First-principles data

r2SCAN-L gives an indium-for-germanium substitution (In$_\text{Ge}$) in hexagonal Hf$_5$Ge$_3$ (P6$_3$/mcm, hexagonal) (1 of 12 replaced) (remark: doubtful: it includes the strain energy of another functional's geometry) a substitution energy of 1.58 eV.
r2SCAN predicts that the (100) facet of monoclinic Zn$_2$Ge$_3$O$_8$ (C2/m, monoclinic) (film 14.4 angstroms in thickness) has an electron affinity (EA) of 3.46 eV.